DFT results

WSnO5 [I4mm] was studied in r²SCAN (remark: doubtful: it includes the strain energy of another functional's geometry), where its E_f equals -1.9 eV atom⁻¹.
Al2Ti4CO [P-3m1] was studied in PBEsol, where its E_f equals -1.2 eV atom⁻¹.